P (phosphorus) (I4_1/amd, no. 141)
functional: r²SCAN+rVV10
formation energy: 0.47 eV/atom
experiment: P (red): formation enthalpy -17.6 kJ/mol (298.15 K)

Na-Pd-Pb compound Na2Pd3Pb4 (R-3m, no. 166)
functional: DFT (r2SCAN)
formation energy: -0.27 eV/atom

copper gallium iodide (CuGaI4) (I-4, no. 82)
functional: DFT-PBE
formation energy: -0.41 eV/atom

UCo3B2 (P6/mmm)
functional: DFT-PBE
formation energy: -0.44 eV/atom

Cd2GeS4 (Fd-3m)
functional: r²SCAN+rVV10
formation energy: -0.51 eV/atom

NaFePO5 (P-1, no. 2)
functional: r²SCAN+U
formation energy: -2.07 eV/atom

SrCd2As2 (I4/mmm)
functional: DFT (r2SCAN)
formation energy: -0.64 eV/atom

Ca-Cu-Bi compound CaCuBi (P6_3/mmc, no. 194)
functional: DFT-PBE
formation energy: -0.48 eV/atom

gallium niobium bromide (GaNbBr8) (Pmmn, no. 59)
functional: r²SCAN+rVV10
formation energy: -0.97 eV/atom

BiCdO2Br (Cmcm)
functional: r²SCAN+D4
formation energy: -1.26 eV/atom

thallium zinc chloride (Tl3ZnCl5) (Fm-3m, no. 225)
functional: r²SCAN+rVV10
formation energy: -1.24 eV/atom

La-Nb-Ga compound LaNb2Ga4 (I4/mmm, no. 139), spin polarization neglected
functional: DFT (r2SCAN)
formation energy: -0.48 eV/atom